Simulation summary

DFT (r2SCAN) predicts that vacancy-mediated migration of Cd in niobium(III) nitride (NbN) (space group No. 187) (on the Nb sublattice, in a pair with one Nb vacancy) has a Bader charge on Cd in the most stable configuration of 0.89 e, a m_Cd, lowest-energy state of 0.04 μ_B, a defect relaxation volume in the ground state of -1.4 Å3, a shortest Cd-N distance in the lowest-energy state of 2.30 Å and a shortest Cd-Nb distance in the lowest-energy state of 2.84 Å.

DFT (r2SCAN) gives the Cd_Ti defect in titanium aluminum nitride Ti2AlN (space group No. 194) a net Bader charge of cadmium of -0.39 e, a local magnetic moment on Cd of 0 μ_B, an Ω_rel of 7.0 Å3, a shortest cadmium-nitrogen distance of 2.53 Å, a shortest cadmium-aluminum distance of 2.64 Å and a shortest cadmium-titanium distance of 3.03 Å.

DFT (r2SCAN) gives the Cd_i defect in tungsten hemicarbide (W2C) (space group No. 162) a net Bader charge of cadmium of 0.14 e, a local magnetic moment on Cd of 0 μ_B, an Ω_rel of 17.2 Å3, a shortest cadmium-carbon distance of 2.34 Å and a shortest cadmium-tungsten distance of 2.55 Å.